Calculated properties

When the aqueous cleavage of the Si-O bond of Si(OH)3-OPO(OH)2 (a cluster model of phosphosilicate glass) by acid hydrolysis with H3O⁺ (3 further explicit waters, etchant at 1 mol/L, associative path) is calculated with ωB97M-V/C-PCM//B3LYP-D4 (remark: this method missed its lab check; in ωB97M-V/SMD it lies below a neighboring minimum, so is no barrier from that side; probably too high, as the hydronium must stay beside the bond), the TS2 free energy referenced to the free reactants (H-transfer step, T = 25 °C) is 45.5 kJ mol⁻¹.
We ran r²SCAN-D4/SMD//B3LYP-D4 on the aqueous cleavage of the Ge-Se bond of GeH2(OH)-SeGeH3 (a cluster model of GeSe) by acid hydrolysis with H3O⁺ (3 further explicit waters, etchant at 1 mol/L, associative path) (remark: this method missed its lab check; the vibrations don't confirm a saddle; probably too high, as the hydronium must stay beside the bond) and found that its G_rel(TS2) at 25 °C (Ge–O bond making, isolated reactants = 0) is 100.0 kJ mol⁻¹.
When the wet chemical oxidation of the In-P bond in InP (cluster model In(OH)2(H2O)-PH2) by aqueous H2O2 (with 2 extra water molecules treated explicitly, 1 mol L⁻¹ etchant, oxidation via a multistep mechanism) is calculated with r²SCAN-D4/SMD//B3LYP-D4 (remark: this method missed its lab check; no saddle was found, so a constrained structure stands in for it; includes the metal's uptake of water; the metal may hold too few waters), the G_rel(TS2) at 25 °C (In–O bond making, isolated reactants = 0) is -320.8 kJ mol⁻¹.
When GeH(OH)2–SiH3 + H3O⁺(aq) (Ge–Si acid hydrolysis, SiGe cluster model) (microsolvated by 3 additional H2O, c(etchant) = 1 mol/L, dissociative path) is calculated with LC-ωPBE-D3(BJ)/SMD//B3LYP-D4 (remark: this method missed its lab check; no saddle was found, so a constrained structure stands in for it; probably too high, as the hydronium must stay beside the bond), the G_rel(TS2) at 25 °C (Ge–O bond making, isolated reactants = 0) is 154.4 kJ mol⁻¹.
We ran ωB97M-V/C-PCM//B3LYP-D4 on the wet chemical oxidation of the Ga-N bond in GaN (cluster model GaCl2(H2O)-NH2) by aqueous Br2 (with 3 extra water molecules treated explicitly, 1 mol L⁻¹ etchant, oxidation via a multistep mechanism) (remark: this method missed its lab check; the vibrations don't confirm a saddle; includes the metal's uptake of water; the metal may hold too few waters) and found that its ΔG_TS2 (Br-Br breaking, T = 25 °C, relative to the free reactants) is 48.3 kJ mol⁻¹ and its G(TS4) − G(separated reactants) for Ga-N cleavage at 25 °C is 32.9 kJ mol⁻¹.
When the aqueous cleavage of the Si-Ge bond of Si(OH)-Ge at a corner of a ten-atom cage cut from silicon and capped with H, as on a (111) face, with Si elsewhere (a cluster model of SiGe) by F⁻ (1 M etchant, 3 more waters treated explicitly, associative channel) is calculated with r²SCAN-D4/SMD//B3LYP-D4 (remark: this method missed its lab check; no saddle was found, so a constrained structure stands in for it), the Gibbs free energy change ΔG on going from the separated reactants to the second TS (Si–Ge scission) at 25 °C is 36.5 kJ mol⁻¹.
We ran r²SCAN-D4/SMD//B3LYP-D4 on the splitting of the Si–F bond in Si(SiH3)3–F (a cluster mimicking Si after halogen-based etching) by molecular water under aqueous conditions (associative route in pure H₂O, 4 explicit waters in addition to the reactants) (remark: this method missed its lab check; in ωB97M-V/SMD it lies below a neighboring minimum, so is no barrier from that side) and found that its TS2 free energy referenced to the free reactants (H-transfer step, T = 25 °C) is 58.1 kJ mol⁻¹ and its relative Gibbs energy of transition state 3 (Si-F cleavage and 3 H transfers, separated reactants = 0, 25 °C) is 64.3 kJ mol⁻¹.
When the aqueous cleavage of the Al-P bond of AlCl2(H2O)-PH2 (a cluster model of AlP) by acid hydrolysis with H3O⁺ (3 further explicit waters, etchant at 1 mol/L, hydrolysis) is calculated with ωB97M-V/C-PCM//B3LYP-D4 (remark: this method missed its lab check; the vibrations don't confirm a saddle; includes the metal's uptake of water; the metal may hold too few waters), the Gibbs free energy change ΔG on going from the separated reactants to the second TS (Al–P scission) at 25 °C is -81.8 kJ mol⁻¹.
We ran ωB97M-V/SMD//B3LYP-D4 on the H2C2O4-mediated scission of the Ge–O bond of the GeO2 cluster model Ge(OH)3-OGe(OH)3 in water (1 M etchant, 3 more waters treated explicitly, associative channel) (remark: this method missed its lab check; in ωB97M-V/SMD it lies below a neighboring minimum, so is no barrier from that side) and found that its TS2 free energy referenced to the free reactants (H-transfer step, T = 25 °C) is 29.9 kJ mol⁻¹.
When the Si-O bond-breaking step in wet etching of Al silicate by aqueous HF2⁻ (cluster model SiF3-OAl(OH)2(H2O)) (1 M etchant, 3 more waters treated explicitly, associative channel) is calculated with PBE0-D3(BJ)/SMD//B3LYP-D4 (remark: this method missed its lab check; in ωB97M-V/SMD it lies below a neighboring minimum, so is no barrier from that side; includes the metal's uptake of water; the metal may hold too few waters; forms with a further bridge, which can be much lower, were left out), the G(TS2, 2 H transfers) − G(separated reactants) at 25 °C is -29.1 kJ mol⁻¹.
We ran LC-ωPBE-D3(BJ)/SMD//B3LYP-D4 on the cleavage of the Ta–O bond by aqueous F⁻ in the TaO(OH)2-OTaO(OH)2 cluster model of Ta2O5 (explicit solvation by 2 further H2O, 1 mol dm⁻³ etchant, mechanism in which the metal first coordinates the new ligand) (remark: this method missed its lab check; in ωB97M-V/SMD it lies below a neighboring minimum, so is no barrier from that side; includes the metal's uptake of water; the metal may hold too few waters; forms with a further bridge, which can be much lower, were left out) and found that its Gibbs free energy change ΔG on going from the separated reactants to the second TS (Ta–O scission) at 25 °C is -48.6 kJ mol⁻¹.
When the wet-etch step in which aqueous HF2⁻ breaks the Si-Ge bond of the SiGe cluster model SiH2(GeH3)-GeH3 (1 M etchant, 2 more waters treated explicitly, associative channel) is calculated with PBE0-D3(BJ)/SMD//B3LYP-D4 (remark: this method missed its lab check; no saddle was found, so a constrained structure stands in for it), the Gibbs free energy change ΔG on going from the separated reactants to the second TS (Si–Ge scission) at 25 °C is 88.4 kJ mol⁻¹.
We ran DLPNO-CCSD(T)/CBS//B3LYP-D4 plus ωB97M-V/SMD solvation on the aqueous cleavage of the Si-O bond of Si(OH)2F-OSi(OH)3 (a cluster model of SiO2) by HF (1 further explicit water, etchant at 1 mol/L, associative path) (remark: this method missed its lab check; in ωB97M-V/SMD it lies below a neighboring minimum, so is no barrier from that side) and found that its TS2 free energy referenced to the free reactants (H-transfer step, T = 25 °C) is 34.6 kJ mol⁻¹.
When the aqueous cleavage of the Si-Si bond of Si(OH)-Si at a corner of a ten-atom cage cut from silicon and capped with H, as on a (111) face (a cluster model of silicon) by F⁻ with NH4⁺ (3 further explicit waters, etchant at 1 mol/L, its parts already together, associative path) is calculated with r²SCAN-D4/SMD//B3LYP-D4 (remark: this method missed its lab check; no saddle was found, so a constrained structure stands in for it), the ΔG_TS2 (Si-Si breaking, T = 25 °C, relative to the free reactants) is 64.9 kJ mol⁻¹.
When the reaction of H3PO4 with Si(OSiH3)(OH)2–OSiH3 (model compound for SiO2) that cleaves the Si–O linkage in aqueous solution (no further explicit waters, etchant at 1 mol/L, associative path) is calculated with ωB97M-V/C-PCM//B3LYP-D4 (remark: this method missed its lab check; in ωB97M-V/SMD it lies below a neighboring minimum, so is no barrier from that side), the Gibbs free energy change ΔG on going from the separated reactants to the second TS (Si–O scission) at 25 °C is 57.9 kJ mol⁻¹.
We ran PBE0-D3(BJ)/SMD//B3LYP-D4 on solution-phase Si–Cl scission by HF (halogen-etched silicon model cluster Si(SiH3)3–Cl, water as solvent) (1 additional explicit water molecule(s), etchant 1 mol/L, associative pathway) (remark: this method missed its lab check; no saddle was found, so a constrained structure stands in for it; in ωB97M-V/SMD it lies below a neighboring minimum, so is no barrier from that side) and found that its Gibbs free energy change ΔG on going from the separated reactants to the second TS (Si–Cl scission) at 25 °C is 49.5 kJ mol⁻¹.
When B–O bond scission via acidic hydrolysis with H3O⁺(aq) in the B(OH)2–OSi(OH)3 cluster model of borosilicate glass (1 M etchant, 6 more waters treated explicitly, associative channel) is calculated with PBE0-D3(BJ)/SMD//B3LYP-D4 (remark: this method missed its lab check; in ωB97M-V/SMD it lies below a neighboring minimum, so is no barrier from that side; probably too high, as the hydronium must stay beside the bond), the G(TS2, 2 H transfers) − G(separated reactants) at 25 °C is 45.5 kJ mol⁻¹ and the Gibbs free energy of TS3 (B-O bond cleavage and H transfer) relative to the separated reactants at 25 °C is 47.7 kJ mol⁻¹.
We ran LC-ωPBE-D3(BJ)/SMD//B3LYP-D4 on the wet-etch step in which aqueous HF2⁻ breaks the Hf-O bond of the HfO2 cluster model Hf(OH)3-OHf(OH)3 (without additional explicit water molecules, etchant 1 mol L⁻¹, route in which the metal binds the incoming group first) (remark: this method missed its lab check; includes the metal's uptake of water; the metal may hold too few waters; with so few waters the separated reactants lie too high, so the etchant seems too reactive; forms with a further bridge, which can be much lower, were left out) and found that its G_rel(TS2) at 25 °C (Hf–F bond making, isolated reactants = 0) is -35.7 kJ mol⁻¹, its ΔG(separated reactants → Int2) at 25 °C, with the bond still intact and a new ligand other than water on the metal is -113.3 kJ mol⁻¹ and its free energy of the third activated complex (H transfer) relative to the sum of the individual reactant free energies at 25 °C is -64.0 kJ mol⁻¹.
We ran PBE0-D3(BJ)/SMD//B3LYP-D4 on B-O cleavage by aqueous HF2⁻ etchant in a B(OH)2-OSi(OH)3 cluster model of BSG (borosilicate glass) (1 M etchant, 6 more waters treated explicitly, associative channel) (remark: this method missed its lab check; in ωB97M-V/SMD it lies below a neighboring minimum, so is no barrier from that side) and found that its TS2 free energy referenced to the free reactants (H-transfer step, T = 25 °C) is 14.7 kJ mol⁻¹.
We ran ωB97M-V/SMD//B3LYP-D4 on the In(OH)2(H2O)-OGa(OH)2(H2O) cluster (model of an In-, Ga-, Zn- or Sn-based oxide such as IGZO or ITO) undergoing In-O bond cleavage by HF2⁻ in aqueous solution (explicit solvation by 3 further H2O, 1 mol dm⁻³ etchant, mechanism in which the metal first coordinates the new ligand) (remark: this method missed its lab check; includes the metal's uptake of water; the metal may hold too few waters; forms with a further bridge, which can be much lower, were left out) and found that its G_rel(TS2) at 25 °C (In–F bond making, isolated reactants = 0) is -44.1 kJ mol⁻¹.
When the aqueous cleavage of the B-O bond of BF2-OSi(OH)3 (a cluster model of borosilicate glass) by HO2⁻ (keeping its O-O bond) (1 M etchant, 3 more waters treated explicitly, associative channel) is calculated with ωB97M-V/SMD//B3LYP-D4 (remark: this method missed its lab check; in ωB97M-V/SMD it lies below a neighboring minimum, so is no barrier from that side), the TS2 free energy referenced to the free reactants (H-transfer step, T = 25 °C) is -47.2 kJ mol⁻¹.
We ran ωB97M-V/C-PCM//B3LYP-D4 on the aqueous cleavage of the Si-Ge bond of SiH2(GeH3)-GeH3 (a cluster model of SiGe) by F⁻ (2 further explicit waters, etchant at 1 mol/L, associative path) (remark: this method missed its lab check; no saddle was found, so a constrained structure stands in for it; in ωB97M-V/SMD it lies below a neighboring minimum, so is no barrier from that side) and found that its Gibbs free energy change ΔG on going from the separated reactants to the second TS (Si–Ge scission) at 25 °C is 46.2 kJ mol⁻¹.
When the aqueous cleavage of the Si-N bond of Si(NH2)(OH)2-NHSiH3 (a cluster model of silicon nitride) by water (helped by NH3) (3 further explicit waters, etchant at 1 mol/L, associative path) is calculated with PBE0-D3(BJ)/SMD//B3LYP-D4 (remark: this method missed its lab check; in ωB97M-V/SMD it lies below a neighboring minimum, so is no barrier from that side), the TS2 free energy referenced to the free reactants (H-transfer step, T = 25 °C) is 9.9 kJ mol⁻¹ and the relative Gibbs energy of transition state 5 (Si–N scission, 25 °C, separated reactants = 0) is 19.6 kJ mol⁻¹.
We ran ωB97M-V/C-PCM//B3LYP-D4 on the wet-etch step in which aqueous OH⁻ breaks the Si-Ge bond of the SiGe cluster model Si(OH)3-Ge(SiH3)3 (1 M etchant, 3 more waters treated explicitly, associative channel) (remark: this method missed its lab check; in ωB97M-V/SMD it lies below a neighboring minimum, so is no barrier from that side) and found that its Gibbs free energy change ΔG on going from the separated reactants to the second TS (Si–Ge scission) at 25 °C is -11.1 kJ mol⁻¹.
When Si-Cl bond cleavage in Si(SiH3)3-Cl (cluster model of halogen-etched Si) by aqueous OH⁻ (1 M etchant, 4 more waters treated explicitly, associative channel) is calculated with ωB97M-V/C-PCM//B3LYP-D4 (remark: this method missed its lab check; in ωB97M-V/SMD it lies below a neighboring minimum, so is no barrier from that side), the ΔG(separated reactants → TS2) for Si–Cl bond cleavage with 2 transfers of H at 25 °C is -1.0 kJ mol⁻¹.
We ran r²SCAN-D4/SMD//B3LYP-D4 on the wet-etch step in which aqueous HF2⁻ breaks the Ta-O bond of the Ta2O5 cluster model TaO(OH)2-OTaO(OH)2 (explicit solvation by 4 further H2O, 1 mol dm⁻³ etchant, mechanism in which the metal first coordinates the new ligand) (remark: this method missed its lab check; no saddle was found, so a constrained structure stands in for it; includes the metal's uptake of water; the metal may hold too few waters; forms with a further bridge, which can be much lower, were left out) and found that its Gibbs free energy of TS2 (Ta–F bond formation with H transfer) relative to the separated reactants at 25 °C is -104.6 kJ mol⁻¹.
We ran ωB97M-V/C-PCM//B3LYP-D4 on the reaction of HF with Si(OH)F2–OSiH3 (model compound for SiO2) that cleaves the Si–O linkage in aqueous solution (1 M etchant, 6 more waters treated explicitly, associative channel) (remark: this method missed its lab check; in ωB97M-V/SMD it lies below a neighboring minimum, so is no barrier from that side) and found that its TS2 free energy referenced to the free reactants (H-transfer step, T = 25 °C) is 34.8 kJ mol⁻¹.
We ran LC-ωPBE-D3(BJ)/SMD//B3LYP-D4 on Si-H bond cleavage in SiH2(CH3)-H, a cluster model of H-rich SiC or SiCO, by aqueous HF2⁻ (1 M etchant, 3 more waters treated explicitly, associative channel) (remark: this method missed its lab check; in ωB97M-V/SMD it lies below a neighboring minimum, so is no barrier from that side) and found that its G_rel of the second TS (Si–H bond rupture with H transfer, 25 °C, zero at the isolated reactants) is 78.9 kJ mol⁻¹.
When Si-Si bond oxidation by H2O2 in water (silicon cluster model Si(OH)3-SiH2OH) (with 3 extra water molecules treated explicitly, 1 mol L⁻¹ etchant, oxidation via a multistep mechanism) is calculated with DLPNO-CCSD(T)/CBS//B3LYP-D4 plus ωB97M-V/SMD solvation (remark: this method missed its lab check; in ωB97M-V/SMD it lies below a neighboring minimum, so is no barrier from that side), the TS2 free energy referenced to the free reactants (H-transfer step, T = 25 °C) is 70.1 kJ mol⁻¹.
We ran ωB97M-V/C-PCM//B3LYP-D4 on GeH(GeH3)2-GeH3 + H2O + H3O⁺ in water, Ge-Ge bond cleavage by acid hydrolysis (cluster model of germanium) (microsolvated by 3 additional H2O, c(etchant) = 1 mol/L, dissociative path) (remark: this method missed its lab check; no saddle was found, so a constrained structure stands in for it) and found that its G_rel(TS2) at 25 °C (Ge–O bond making, isolated reactants = 0) is 182.3 kJ mol⁻¹.
When the aqueous cleavage of the Si-Si bond of Si(OH)F-Si on an edge of a ten-atom cage cut from silicon and capped with H, as on a (100) face (a cluster model of silicon) by acid hydrolysis with H3O⁺ (1 M etchant, 3 more waters treated explicitly, associative channel) is calculated with LC-ωPBE-D3(BJ)/SMD//B3LYP-D4 (remark: this method missed its lab check; in ωB97M-V/SMD it lies below a neighboring minimum, so is no barrier from that side; probably too high, as the hydronium must stay beside the bond), the TS2 free energy referenced to the free reactants (H-transfer step, T = 25 °C) is 94.4 kJ mol⁻¹ and the Gibbs energy ΔG of the 2-fold H-transfer transition state TS4 referenced to the separate reactants at 25 °C is 124.2 kJ mol⁻¹.
When solution-phase Si–Br scission by HF (halogen-etched silicon model cluster Si(SiH3)3–Br, water as solvent) (1 M etchant, 6 more waters treated explicitly, associative channel) is calculated with PBE0-D3(BJ)/SMD//B3LYP-D4 (remark: this method missed its lab check; in ωB97M-V/SMD it lies below a neighboring minimum, so is no barrier from that side), the G(TS2, 2 H transfers) − G(separated reactants) at 25 °C is 0.6 kJ mol⁻¹.